[HSE06+SOC] benitoite-type BaTiSi3O9, conduction electrons (remark: The electrons are so heavy that they may hop rather than move in bands, which the calculation assumes): thermoelectric power (TEP) at 900 K with doping of 1e+18 per cubic centimetre = -871 μV/K, thermoelectric power (TEP) at 900 K with doping of 1e+19 per cubic centimetre = -672 μV/K, thermoelectric power (TEP) at 900 K with doping of 1e+20 per cubic centimetre = -474 μV/K, thermoelectric power (TEP) at 900 K with doping of 1e+21 per cubic centimetre = -273 μV/K
[r2SCAN+SOC] SrAgScS3 (P2_1/m, monoclinic), p-type carriers (remark: The undoped crystal's own electrons and holes change the coefficient by 10 μV/K or more up to 10¹⁸ per cm³ at 900 K, and the second set's often at heavier doping and lower temperature too. Those values hang on the gap, and on giving electrons and holes the same relaxation time. r2SCAN usually makes a gap too narrow. HSE06 gives these bands a gap of 1.61 eV): thermoelectric power (TEP) at 300 K with doping of 1e+18 per cubic centimetre = 524 μV/K, thermoelectric power (TEP) at 300 K with doping of 1e+19 per cubic centimetre = 328 μV/K, thermoelectric power (TEP) at 300 K with doping of 1e+20 per cubic centimetre = 152 μV/K, thermoelectric power (TEP) at 300 K with doping of 1e+21 per cubic centimetre = 28 μV/K
[r2SCAN+SOC] Ba3Al2P4 (C2/c), holes: thermoelectric power (TEP) at 900 K with doping of 1e+18 per cubic centimetre = 689 μV/K, thermoelectric power (TEP) at 900 K with doping of 1e+19 per cubic centimetre = 494 μV/K, thermoelectric power (TEP) at 900 K with doping of 1e+20 per cubic centimetre = 300 μV/K, thermoelectric power (TEP) at 900 K with doping of 1e+21 per cubic centimetre = 133 μV/K
[DFT-r2SCAN] Cd4OS3 (Pmn2_1, orthorhombic): Cd–O nearest-neighbor distance = 2.21 angstrom, Cd–S nearest-neighbor distance = 2.52 angstrom
[r2SCAN+U] HfTaMoO6 (P-31c, trigonal), at a temperature of 600 K: median phonon MFP for thermal transport = 40 nm, median v_g of heat-carrying phonons = 2.9 km/s, median heat-carrier lifetime = 7.9 ps
[r2SCAN+SOC] ZnAlPSe (R3m, rhombohedral), p-type carriers: thermoelectric power (TEP) at 300 K with doping of 1e+18 per cubic centimetre = 509 μV/K, thermoelectric power (TEP) at 300 K with doping of 1e+19 per cubic centimetre = 318 μV/K, thermoelectric power (TEP) at 300 K with doping of 1e+20 per cubic centimetre = 158 μV/K, thermoelectric power (TEP) at 300 K with doping of 1e+21 per cubic centimetre = 61 μV/K
[HSE06+SOC] InTe (R-3m, rhombohedral), conduction electrons: thermoelectric power (TEP) at 900 K with doping of 1e+18 per cubic centimetre = -525 μV/K, thermoelectric power (TEP) at 900 K with doping of 1e+19 per cubic centimetre = -379 μV/K, thermoelectric power (TEP) at 900 K with doping of 1e+20 per cubic centimetre = -192 μV/K, thermoelectric power (TEP) at 900 K with doping of 1e+21 per cubic centimetre = -63 μV/K
[DFT-r2SCAN] Ba5SrO6 (C2/m, monoclinic): Ba phonon band center = 96 cm-1, Sr phonon band center = 126 cm-1, O phonon band center = 236 cm-1